First-principles data

Formula & Space group & Case & Theory & Net magnetic moment [μB/atom] \\
\hline
WCrFeAl & F-43m & - & PBEsol+SOC & 0.24 \\
MnPd$_{2}$O$_{6}$ & #162 & - & LDA+U & 0.33 \\
Ti3Pd2 & P4/mmm & (101) surface, 8.4 Å film & r2SCAN meta-GGA & 0.47 \\
Y$_{2}$MnAsO$_{8}$ & #119 & - & HISS & 0.17 \\